Ru₄Co₂Ge₂Si [No. 38] was studied in PET-OMat-S (machine-learned potential), where its highest zone-centre vibration of the computed cell equals 391.3 cm⁻¹. BiSc₅Se₄(010) surface [No. 71] (film thickness 8.3 Å) was studied in GGA-PBEsol, where its surface energy equals 0.44 J/m². Within r2SCAN+D4, ordered NaCl₀.₈Br₀.₂(110) surface [No. 12] (film thickness 7.6 Å) is found to have an ionization potential of 6.65 eV. Ni₄CaBaGe₂(112̄0) surface [No. 187] (film thickness 8.1 Å) was studied in HSE06, where its computed band gap equals 0.00 eV.